MnFeCo₃Ni₃ (space group P-4m2); r2SCAN+rVV10 (remark: doubtful: it includes the strain energy of another functional's geometry); formation energy: -0.09 eV per atom